First-principles data

* bare W(110) slab, reaction Hf(OtBu)4 → Hf(OtBu)3* + OtBu* (Hf(OtBu)4 = tetrakis(tert-butoxo)hafnium) at a full inhibitor layer of ethanol (bound by EtOH → C2H5O* + ½ H2; 6.7 per nm²), less one molecule per cell,, 1.48 nm² surface unit cell, gas-phase pressure of 10 Pa: transition-state theory on rev-vdW-DF2//r2SCAN+rVV10 (remark: not checked against measurements; a higher saddle may lie on the way; a product has no bond to the surface, and might desorb; an inhibitor lifts off the surface, over an unknown barrier; from a constrained structure, not a true saddle; includes a rearrangement of the surface; the inhibitors move aside, over an unknown barrier; the product can fall back, so it assumes a further step that takes 1 s; the reference layer relaxed to a lower form; with estimated vibrations) log10 of the net rate per site in s⁻¹, ignoring competing reactions (150 °C) -31.5, log10 of the net rate per site in s⁻¹, ignoring competing reactions (250 °C) -29.6, log10 of the net rate per site in s⁻¹, ignoring competing reactions (350 °C) -28.3
* isolated neutral Mg–Sc diatomic system, Mg → Sc (at rest), vs. E_lab, classical scattering on the repulsive part of V(r), lowest state found: scalar-relativistic r2SCAN (remark: not checked against measurements) nuclear stopping cross section (at 154 eV) 222 eV Å², nuclear stopping cross section (at 462 eV) 343 eV Å², nuclear stopping cross section (at 1541 eV) 508 eV Å², nuclear stopping cross section (at 4622 eV) 659 eV Å²
* monoclinic ZrHfO4 (space group Pc), O self-interstitial, ordered alloy, lowest-energy configuration for each charge state: r²SCAN (remark: not checked against measurements) lowest principal value of the elastic dipole (positive if it expands the crystal) (charge 0) 0.8 eV, middle principal value of the elastic dipole (positive if it expands the crystal) (charge 0) 8.8 eV, highest principal value of the elastic dipole (positive if it expands the crystal) (charge 0) 15.5 eV
* gas-phase reaction HfCp2Cl2 + SiH3NHSiH3 → Hf(N(SiH3)2)CpCl2 + CpH, second reactant: a molecular model of an imide bridge; surface modeled: silicon nitride: PW6B95-D3(BJ)//ωB97X-D3(BJ) (remark: not checked against measurements) reaction enthalpy at 298 K 57.6 kJ/mol